Simulation summary

Task: estimate the DFT-PBE result for ReNi₄ (I4/m, No. 87).
Answer: ρ 12.13 g cm⁻³, signed distance to the hull of all other phases (positive above) -33 meV/atom, cohesive energy of the solid 5.44 eV per atom and density of states at the Fermi energy 0.61 per eV per atom

Task: estimate the DFT (r2SCAN) result for Na₂TaSbO₆ (P2₁/c, No. 14).
Answer: cell volume per atom 11.5 Å³ per atom